Calculated properties

A randomly mixed alloy of Ta2V0.667Ni0.333O6 (P4_2/mnm, #136) was studied in HSE06, where its calculated energy gap equals 1.58 eV. CdZnTe2 (Cm) was studied in r2SCAN+rVV10, where its calculated energy gap equals 1.40 eV. A randomly mixed alloy of Mg(Ti0.75Cr0.25)2O4 (P1, #1) was studied in HSE06, where its calculated energy gap equals 2.15 eV. Within HSE06, a randomly mixed alloy of Ta2V0.5Ni0.5O6 (P4_2/mnm, #136) is found to have a calculated energy gap of 1.59 eV. A randomly mixed alloy of (Ba0.25Sr0.75)2CuO3 (Immm, #71) was studied in HSE06, where its calculated energy gap equals 2.97 eV. A randomly mixed alloy of Ni0.25Ca0.75Nb2O6 (Pbcn, #60) was studied in HSE06, where its calculated energy gap equals 4.75 eV. SrZnAsF (P4/nmm, #129) was studied in r2SCAN, where its calculated energy gap equals 1.07 eV. A randomly mixed alloy of Pb0.743Sn0.257Te (Fm-3m, #225) was studied in HSE06, where its calculated energy gap equals 0.82 eV. CsCl-type YbCd was studied in r2SCAN, where its calculated energy gap equals 0.00 eV. A random alloy of Hf0.481Ti0.519Se2 (P-3m1) was studied in HSE06, where its calculated energy gap equals 0.55 eV. Within HSE06, a random alloy of Ni0.875Zn0.125WO4 (P2/c) is found to have a calculated energy gap of 4.06 eV. A randomly mixed alloy of Cu2CdSi0.875Ge0.125S4 (Pmn2_1, #31) was studied in HSE06, where its calculated energy gap equals 2.23 eV.